r2SCAN run on O at the (114)[1-10] Σ9 STGB of fcc Cu, solute coverage 0.92 atoms/nm² (remark: this method missed its lab check; a lower structure may exist) finished: strongest-binding-site segregation energy, relative to the most stable site in bulk Cu (negative if bound) = -0.69 eV
r2SCAN+rVV10 run on pristine (100) surface of TiN, reaction [C4H9S]* + Hf(NMe2)4 → NMe2* + [C4H9S]Hf(NMe2)3 (Hf(NMe2)4 = tetrakis(dimethylamido)hafnium) at a full inhibitor layer of butanethiol (bound by BuSH → C4H9S* + ½ H2; 5.6 per nm²), less one molecule per cell,, 1.78 nm² periodic slab model (remark: not checked against measurements; from a constrained structure, not a true saddle; its electronic state is in doubt; the reference layer relaxed to a lower form) finished: activation barrier from the adsorbed state = 3.19 eV
LAK run on Mo2BC (molybdenum boron carbide) (Cmcm, orthorhombic), after r2SCAN structural relaxation, unit cell with c < a < b (remark: the lattice has imaginary phonons at 295 K in one or more functionals) finished: G/A (ballistic) across (111) = 0.757 ×10¹⁵ S/m²
r2SCAN+rVV10 run on a free-standing (001) film of 6 cation layers cut from polar orthorhombic (Pca21) HfO2, polar axis c, 1×2 cell, with 2 × (OH⁻ added on the positive face and H⁺ added on the negative face), doped with 1 Zr for Hf per 52 Å² cell, dopants in the outermost cation layer at the polarization's positive face (remark: not checked against measurements; sensitive to the arrangement of H) finished: change in the vacuum level difference across the slab relative to the undoped slab (positively polarised face minus negatively polarised face) = 0.02 eV
r2SCAN+rVV10 run on polar orthorhombic (Pca21) HfO2 with Ti on 6.25% of the cation sites, (111) film at -3% biaxial strain, one quasi-random Hf30Ti2O64 cell, uniform polarization reversal with the polar and spacer layers swapping roles finished: volume per cation site at the transition state = 32.71 Å³, calculated bandgap energy (at the transition state) = 3.39 eV
PBE0-D3(BJ) run on gaseous MoCl5(NCMe), NCMe: acetonitrile finished: d_min(Mo-Cl), central atom to ligand = 2.240 Å, maximum centre–ligand Mo–Cl bond distance = 2.313 Å, interatomic distance between the central molybdenum atom and the nitrogen atom of the ligand = 2.219 Å, IAO atomic charge at the Mo center = 1.24 e, net atomic charge of the central molybdenum atom by Bader partitioning = 2.20 e
ωB97M-V//r2SCAN+rVV10 run on hexafluorobutadiene adsorbed on AlN(0001), with NH2 on three in four of the top Al atoms and NH3 on the rest, coverage 1.00 per nm², reacted: split into C4HF5 (with H from the surface, on N) and F (unbound), 1 C-F bond opened (remark: not checked against measurements; the slab has an unscreened polarization field; other products may be lower) finished: E_ads for reactive adsorption from the gas phase (negative if exothermic) = -2.46 eV
r2SCAN-D4//ωB97X-D3(BJ) run on gas-phase dissociative ionization e⁻ + PH2(OEt) → PH(OEt)⁺ + H + 2 e⁻ (remark: not checked against measurements) finished: thermochemical onset at 0 K = 10.99 eV
ωB97M-V//ωB97X-D3(BJ) run on gaseous Mo(PH3), name: (phosphine)molybdenum (remark: not checked against measurements; a species has a lower, rearranged form; the ion is at best metastable) finished: electron affinity E(optimized neutral) − E(optimized anion) = 0.39 eV
RPBE//r2SCAN+rVV10 run on α-cristobalite SiO2(101) with single silanols (one OH per surface Si) at 4.9 per nm², reaction O-Zr(C5H5)(NMe2)2* → O-Zr(C5H5)(NMeCH2)* + HNMe2 (hydrogen transfer between ligands; following O-H* + ZrCp(NMe2)3 → O-Zr(C5H5)(NMe2)2* + HNMe2; the grafted Zr is bonded to one O of the surface), 1.63 nm² simulation cell (remark: not checked against measurements) finished: reaction energy, final state = products on the surface before desorption = 0.71 eV
HISS run on N-for-O substitution in amorphous In-Zn oxide with 2 In to every 1 Zn, site: O, original coordination: 3 In (2.09, 2.09, 2.12 Å), Fermi level: CBM, reference states: ½N2 and ½O2 (remark: a learned potential made the glass; not checked against measurements, and a related check on crystals missed; one site in one model) finished: energy required to form the defect in charge state +1 = 4.86 eV
ωB97M-V//ωB97X-D3(BJ) run on gas-phase dissociative electron attachment e⁻ + AlMe(acac) → AlMe + acac⁻, acac: acetylacetonato (remark: not checked against measurements) finished: thermochemical onset at 0 K = 1.14 eV
LDA run on ZrO2 in the tetragonal P42/nmc phase with 18.8% silicon substitution on the cation sublattice, cell and ions relaxed to zero stress, single Zr26Si6O64 SQS cell (remark: not checked against measurements; the tetragonal cell is distorted, and is tetragonal only on average) finished: pseudocubic lattice parameter, shortest axis = 4.958 Å, intermediate pseudocubic lattice parameter = 4.977 Å, maximum pseudocubic lattice parameter = 5.149 Å
HSE06 ΔSCF on r2SCAN geometries run on amorphous gallium-zinc oxide (1:2 Ga:Zn), O atom (of those within 4 Å) whose 1s level changes most at an O vacancy holding one H (charge +1) (remark: not checked against measurements; a learned potential made the glass; without the cell's charged background, about 0.2 eV higher per unit of positive charge; some sites include a lasting rearrangement of the glass) finished: O 1s ⟨ΔEb⟩ over 5 sites (zero at the mean O binding energy of the film without defects) = 0.20 eV, O 1s core-level binding energy shift relative to the O average in the defect-free film (minimum over 5 sites) = -0.19 eV, highest of 5 site-resolved oxygen 1s binding-energy shifts, with the oxygen mean in the defect-free film taken as zero = 0.53 eV
r2SCAN run on amorphous In-Ga-Zn-O (In:Ga:Zn = 2:1:1), In atom (neighbours O at 2.06, 2.09, 2.11 and 2.32 Å; nearest metal Ga at 3.13 Å; 1.92 Å from the defect) with the most spin in its sphere at an O vacancy (charge +1; the missing O was bonded to 4 In; nearest metals In at 1.9 Å, In at 2.3 Å, In at 2.5 Å, In at 2.7 Å and In at 3.6 Å) (remark: not checked against measurements; a learned potential made the glass; this method's Ga and In couplings were 30 to 70% too small in two measured radicals; the isotropic part lacks core polarization; this form is never the stable one in HSE06) finished: A_iso(¹¹⁵In) = 2329 MHz, A_min(¹¹⁵In) (hyperfine principal value of smallest magnitude) = 2251 MHz, intermediate-magnitude principal value of the ¹¹⁵In hyperfine tensor = 2252 MHz, principal value of A(¹¹⁵In) with the largest magnitude = 2483 MHz
rev-vdW-DF2//r2SCAN+rVV10 run on fluorinated ZnO(10-10) in the wurtzite structure, 11.9×10¹⁴ F/cm², reaction Zn* + 2 F* + PEt3(g) → Zn vacancy + ZnF2(PEt3)(g) at a top Zn atom (originally bonded to 4 F and 1 O), in-plane supercell area: 1.34 nm2 (remark: not checked against measurements; the surface is metastable, as it has a lower form) finished: overall reaction energy per atom removed = 1.14 eV
transition-state theory on rev-vdW-DF2//r2SCAN+rVV10 run on bare Ru(0001), tris(tert-butoxy)(hydroxy)silane adsorbed, 1.01 nm² cell, gas at 10 Pa (remark: this method missed its lab check on desorption; crowded by its periodic images) finished: log₁₀ of the equilibrium fractional surface coverage of the undissociated molecule at 250 °C, reactions excluded = -1.1
PBEsol on r2SCAN geometries run on amorphous SiO2 between Mo(110) electrodes with 1.8 more O per nm², model's only Mo atom bonded to six Mo and two O in the electrode in a stack (remark: atoms' shifts narrowly missed their lab check; one small model of the interface; the stack has a lower, rebuilt form) finished: initial-state core-level binding-energy shift (CLS) of Mo 3d relative to the mean for the electrode's interior sites = 0.30 eV
HSE06-D3(BJ)//r2SCAN+rVV10 run on a-Si3N4 surface bearing 4.3 NH2 groups and 4.3 NH groups per nm², tetrakis(ethylmethylamido)hafnium adsorbed on a full inhibitor layer of acetylacetone (enol) (bound by Hacac + NH2* → C5H7O2* + NH3; 3.4 per nm²), 1.16 nm² periodic slab model (remark: not checked against measurements; one patch of a glass that a learned potential made; the slab has a lower form) finished: energy of molecular adsorption, with negative values meaning bound = -0.78 eV
HSE06-D3(BJ)//r2SCAN+rVV10 run on clean monoclinic HfO2(-111) surface, etch step PF3(g) → F (on 1 Hf) + PF2 (on 2 Hf and 1 O) (PF3 breaking its P-F bond), in-plane supercell area: 1.31 nm2 (remark: not checked against measurements; the path starts from an adduct; the saddle covers only a later part of the step; the saddle covers only part of the step) finished: reverse reaction barrier = 0.08 eV
LAK + Boltzmann transport with a constant mean free path run on Rh2Si (Pnma, orthorhombic), structure optimized with r2SCAN, axes chosen so that c > a > b (remark: the same calculation in r2SCAN missed its lab check) finished: Hall carrier density at 295 K from the absolute value of the average Hall coefficient = 3.55 ×10²² cm⁻³, Hall mobility at 295 K normalized to a 1 nm mean free path = 1.24 cm2/V·s
r2SCAN+rVV10 run on a-SiOCN containing 11 at.% H (Si40O40N18C10H14 cell), reaction Si-N + HCl → Si-Cl + H-N of one molecule with one Si-N bond, one site picked for a low product, d(Si–N) = 1.75 Å, CN(attacked Si) = 2 O + 2 N, CN(leaving N) = 3 Si, ∠Si–N–Si = 125° and 126° to this bond (remark: barely checked against measurements; the glass is a bond-switching model; probably about 0.2 eV too low, to judge by coupled cluster on molecules; the highest of 2 saddles) finished: transition-state energy relative to the gas-phase molecule and pristine glass = 0.38 eV, barrier to reaction from the molecule's energetically most favourable state beside the bond = 0.90 eV
r2SCAN run on TiAl (titanium monoaluminide) (P4/mmm, tetragonal), γ-line for a rigid shift of 1/6[11-2] on the (111) plane (remark: not checked against measurements; a lower, probably false magnetic state was set aside) finished: unstable SFE with out-of-plane relaxation only = 361 mJ/m², normalized displacement at the GSFE curve maximum, with atoms relaxed only normal to the fault plane = 0.64, generalised stacking fault energy at complete slip, with relaxation restricted to the normal direction = 210 mJ/m²
r2SCAN ΔSCF on r2SCAN+rVV10 geometries run on adsorbate-free Si(100) with buckled Si-Si dimers in a p(2×2) arrangement, P atom (bonded to 3 Cl, and to Si of the surface) of intact adsorbed PCl3, adsorption density 0.85 nm⁻² (remark: its lab check passed, but had no case like this; at best metastable, as a reacted form is lower; less sure, as electrons probably drifted into a level that the hole pulls down) finished: P 2p3/2 XPS binding energy referred to the vacuum level of the surface before adsorption and calibrated to a single measured peak = 138.13 eV
ωB97M-V/SMD//B3LYP-D4 with 12 explicit outer waters plus a DLPNO-CCSD(T) correction found without them run on ligand substitution in aqueous medium ([Ti(OH)4(H2O)2] + C4H7NO4 ⇄ [Ti(C4H6NO4)(OH)3(H2O)] + 2 H2O), ligand, in any protonation state: L-aspartate (remark: not checked against measurements, and ωB97M-V/SMD's mean absolute error on binding constants is 1.8 log units) finished: log_10 K (25 °C) = 7.6
PBEsol run on non-crystalline Rh80B20, structure obtained by quenching the liquid (remark: a learned potential made the glass) finished: density = 11.3 g/cc
RPBE//rev-vdW-DF2 run on NbCl3 on Si-terminated NbSi2(10-12) (remark: the same calculation in rev-vdW-DF2 missed its lab check; the surface itself rearranges) finished: surface binding energy of the adsorbate, Eb (negative if bound) = -2.91 eV, energy of formation from Nb(s), HCl(g) and H2(g) = -3.54 eV
HSE06-D3(BJ)//r2SCAN+rVV10 run on otherwise H-covered 4H-SiC(000-1) with bilayer steps, reaction C2H2(g) → C2H2* (addition to dangling bonds; one C atom bonds to the bare site) at a bare Si atom at a step's edge, a neighbouring Si bears H, 2.62 nm² cell (remark: r2SCAN+rVV10 missed its lab check on barriers; a lower path may exist) finished: activation energy from the adsorbed state = 0.14 eV, apparent barrier referenced to separated reactants = -0.16 eV, Ea,rev = 1.21 eV, ΔE‡_overall, largest rise from any state to a subsequent one = 0.14 eV
HSE06-D3(BJ)//r2SCAN+rVV10 run on clean (111) surface of bixbyite In2O3, reaction In* + 3 HCl(g) + TMEDA(g) → In vacancy holding 3 H + InCl3(TMEDA)(g) (TMEDA = tetramethylethylenediamine) at a top In atom (originally bonded to 5 O), in-plane supercell area: 1.78 nm2 (remark: not checked against measurements; the last uptake includes an O atom's return to its site) finished: overall reaction energy per atom removed = -3.31 eV
B2GP-PLYP-D3(BJ)//ωB97X-D3(BJ) run on ion-pair production in the gas phase (e + GeOF → GeO⁺ + F⁻ + e) (remark: not checked against measurements) finished: thermochemical onset at 0 K = 9.93 eV
r2SCAN-D4//ωB97X-D3(BJ) run on ion-pair production in the gas phase (e + SnH2(NH2) → SnH(NH2)⁺ + H⁻ + e) (remark: not checked against measurements) finished: thermochemical onset at 0 K = 9.31 eV
r2SCAN run on amorphous In-Ga-Zn-O (In:Ga:Zn = 4:1:1), O atom (bonded to 2 In and 2 Zn; 2.76 Å from the defect) at interstitial H (charge -1; as a hydroxyl; nearest metals In at 2.5 Å, Zn at 2.6 Å, In at 2.7 Å, In at 2.7 Å and In at 3.0 Å) (remark: such values missed their lab check; a learned potential made the glass; it may ionize in a larger cell; metals trap two of the electrons, and in HSE06 such forms are almost never as stable as charge +1) finished: oxygen-17 quadrupolar coupling C_Q = -1.24 MHz, asymmetry parameter η of the electric field gradient tensor = 0.30